DFT results

With r2SCAN+rVV10, we obtain for ordered Al0.125In0.125Ga0.75Sb0.75As0.25 (Imm2, #44) a calculated band gap of 0.00 eV. With PBE+D3(BJ), we obtain for a free-standing 2D crystal of CdBiO2Cl (P21/m, #11) (2 monolayers) an IP of 7.07 eV. Calculations on the (10-10) surface of wurtzite ZnSe (P63mc) (7.0 Å film) with HSE06@PBE yield an IP of 6.37 eV. As measured, ZnSe (phase not stated) has an ionisation energy of 6.82 eV (photothreshold). Calculations on the (110) surface of ScInN2 (P4/mmm) (11.4 Å film) with PBE (remark: doubtful: it includes the strain energy of another functional's geometry) yield a specific surface energy of 0.82 J m-2. Calculations on ordered Ge0.5SiSn0.5C (Cm, #8) with PBEsol yield a volume per atom of 15.1 Å³ per atom. Calculations on a neutral ruthenium-site vacancy in intermetallic NbRu2Ir (P4/mmm, #123) (32-atom host supercell) with PBEsol yield an electronic DOS in a window of about ±0.4 eV centered on the Fermi energy of 0.912 states/eV per atom. With HSE06@PBE, we obtain for ordered Sn0.5Si0.5O2 (C2221, #20) a calculated band gap of 4.86 eV. Calculations on a neutral silicon-site vacancy in ordered Ge0.5Si0.5O2 (I-4, #82) (30-site supercell, all Δμ = 0 relative to the elemental phases) with PET-OMat-S (machine-learned potential) yield an energy of formation of 12.11 eV. With r2SCAN+D3(BJ), we obtain for a free-standing 2D crystal of HfSeS (Cm, #8) (1 layer thick) an E_vac − E_CBM of 4.98 eV. With PET-OMat-S (machine-learned potential), we obtain for intermetallic NiAuAg6In4 (Cm, #8) an E_form of -0.04 eV/atom. With PET-MAD-S 1.6 (machine-learned potential), we obtain for ordered Ga0.5Al0.5Sb0.75As0.25 (R3m, #160) a Debye temperature Θ_D from the average sound velocity of 281.8 K. Calculations on a thin (001)-oriented layer of vanadium monoboride (VB) (approx. thickness 9 Å, W instead of the outermost V) with PBE yield an electronic DOS in a window of about ±0.2 eV centered on the Fermi energy of 0.558 states/eV per atom.